First-principles data

| Crystal | Space group | System | Method | Remark | Work function φ [eV] |
|---|---|---|---|---|---|
| PuGe$_3$ | Pm-3m, #221 | (111) facet, 4.8 Å thick | PBEsol | not the ground state | 3.46 |
| MgGa$_2$Al$_2$ | I4/mmm, #139 | (100) facet, 6.2 Å thick | r²SCAN | doubtful | 4.45 |
| Ti2CrCo | P4/mmm | (110) surface, 6.3 Å film | r²SCAN | doubtful | 4.40 |
| IrIn$_3$ | Pnma, #62 | (010) facet, 8.3 Å thick | r²SCAN | - | 3.87 |